- In2ThSe3 [C2/m]: r2SCAN+rVV10 ΔHf -1.1 eV/atom